First-principles data

crystal  space group  theory  result
FeAsS  P2$_1$2$_1$2, #18  r2SCAN  enthalpy of formation -0.27 eV atom⁻¹
SbBr$_2$  C2/m, #12  r2SCAN+D4  mass density 4.37 g/cm^3; formation energy with respect to competing phases 64 meV atom⁻¹
MgRh$_2$Tl  Fm-3m, #225  r2SCAN  enthalpy of formation -0.29 eV atom⁻¹
KSeO2F  P21/m  HSE06  total (electronic + ionic) dielectric constant 6.1